V [Im-3m], V migration by the vacancy mechanism, path: the easiest; r²SCAN on a learned potential's paths; migration barrier 0.57 eV
zinc blende BN, V<sub>B</sub>-mediated Si<sub>B</sub> diffusion, charge state -2; RPA+ on r²SCAN's orbitals (remark: this method missed its lab check); migration barrier (in all three dimensions) 3.90 eV
fcc Au [Fm-3m], interstitial H (H<sub>i</sub>) diffusion; DFT-r2SCAN; migration barrier (in all three dimensions) 0.18 eV
diamond-cubic C, interstitial N (N<sub>i</sub>) diffusion, charge state 0, unpaired electrons: 1; CCSD(T) embedded in RPA+ (remark: The program warned of lost_moment); migration barrier (in all three dimensions) 1.85 eV
Ge [Fd-3m], Na migration by the interstitial mechanism, diamond-cubic, charge +1; DFT-HSE06; migration barrier (in all three dimensions) 0.97 eV
tetragonal Ba<sub>5</sub>Sb<sub>3</sub>F [I4/mcm], interstitial Ba (Ba<sub>i</sub>) diffusion, ion charge: 2, path: the easiest; HSE06 on a learned potential's paths; migration barrier 0.18 eV
4H-SiC [P6<sub>3</sub>mc], interstitial Ar (Ar<sub>i</sub>) diffusion, charge state 0; DFT-HSE06 (remark: At the highest saddle the closed shell isn't the lowest electronic state); migration barrier (within the (0 0 1) plane) 2.13 eV
rhombohedral YOF [R-3m], V<sub>Y</sub>-mediated In<sub>Y</sub> diffusion, charge state -3; DFT-HSE06; migration barrier (within the (0 0 1) plane) 2.98 eV; top of the highest hop in which the guest moves 1.89 eV
ordered zinc blende Si<sub>0.5</sub>Ge<sub>0.5</sub>, interstitial O (O<sub>i</sub>) diffusion, charge state 0; DFT-HSE06 (remark: The final single points moved r2SCAN's barrier by -0.16 eV, so it depends on the k-points, or on which electronic state a run finds); migration barrier (in all three dimensions) 2.30 eV
anatase TiO<sub>2</sub> [I4<sub>1</sub>/amd], interstitial N (N<sub>i</sub>) diffusion, charge state -1; DFT-r2SCAN; migration barrier (within the (0 0 1) plane) 2.04 eV; upper bound on the migration barrier (in all three dimensions) 2.21 eV
zircon-type HfSiO<sub>4</sub>, interstitial Cl (Cl<sub>i</sub>) diffusion, charge state -1; DFT-r2SCAN (remark: In r2SCAN a form with the displaced host atom further from the guest, or the host further rearranged, lies up to 0.6 eV below the lowest compact form; this method missed its lab check); migration barrier (along [0 0 1]) 0.08 eV
WC-type TaN [P-6m2], V<sub>N</sub>-mediated As<sub>N</sub> diffusion; DFT-r2SCAN; migration barrier (within the (0 0 1) plane) 5.31 eV; top of the highest hop in which the guest moves 4.69 eV; upper bound on the migration barrier (in all three dimensions) 8.06 eV
zinc blende GaAs, interstitial Ti (Ti<sub>i</sub>) diffusion, charge state +1, unpaired electrons: 3; RPA+ on HSE06's orbitals; migration barrier (in all three dimensions) 1.56 eV
rock salt KF, K diffusion via vacancies, charge state -1; RPA+ on HSE06's orbitals; migration barrier (one hop, over the shortest distance, 3.76 Å) 0.77 eV
Cu2Sb-type MnAlGe, interstitial Al (Al<sub>i</sub>) diffusion, path: the easiest; r²SCAN on a learned potential's paths; migration barrier 0.89 eV
ZnS [F-43m], Be migration by the interstitial mechanism, zinc-blende, charge +2; DFT-HSE06; migration barrier (in all three dimensions) 1.35 eV
zinc blende CdTe, interstitial Hf (Hf<sub>i</sub>) diffusion, charge state +4; DFT-r2SCAN (remark: this method missed its lab check); migration barrier (in all three dimensions) 1.72 eV
orthorhombic YF<sub>3</sub>, interstitial Cu (Cu<sub>i</sub>) diffusion, charge state +2, unpaired electrons: 1; DFT-HSE06 (remark: this method missed its lab check); migration barrier (along [0 1 0]) 1.71 eV
ordered zinc blende In<sub>0.5</sub>Ga<sub>0.5</sub>As [P-4m2], interstitial Pd (Pd<sub>i</sub>) diffusion, charge state 0; DFT-r2SCAN; migration barrier (within the (0 0 1) plane) 0.20 eV; upper bound on the migration barrier (in all three dimensions) 0.26 eV
α-quartz GeO<sub>2</sub> [P3<sub>1</sub>21], interstitial Au (Au<sub>i</sub>) diffusion, charge state +1; DFT-r2SCAN; migration barrier (along [0 0 1]) 0.65 eV; upper bound on the migration barrier (in all three dimensions) 1.18 eV
zinc blende GaSb, interstitial N (N<sub>i</sub>) diffusion, charge state 0, unpaired electrons: 1; RPA+ on r²SCAN's orbitals (remark: The search reached its limit of time before it had tried every likely hop, so a lower path is likelier than usual; The final single points moved r2SCAN's barrier by +0.23 eV, so it depends on the k-points, or on which electronic state a run finds; r2SCAN's gap at that k-point is only 0.47 eV in one structure, and the RPA is unsure at small gaps; The program warned of lost_moment); migration barrier (in all three dimensions) 0.68 eV
tetragonal SnO [P4/nmm], V<sub>O</sub>-mediated Cl<sub>O</sub> diffusion, charge state +1; DFT-HSE06; migration barrier (within the (0 0 1) plane) 1.34 eV; top of the highest hop in which the guest moves 0.62 eV
zinc blende GaP, interstitial Ru (Ru<sub>i</sub>) diffusion, charge state 0, unpaired electrons: 2; RPA+ on r²SCAN's orbitals; migration barrier (in all three dimensions) 0.93 eV
orthorhombic Si<sub>2</sub>N<sub>2</sub>O, interstitial Zn (Zn<sub>i</sub>) diffusion, charge state +2; DFT-r2SCAN (remark: this method missed its lab check); migration barrier (along [0 0 1]) 0.64 eV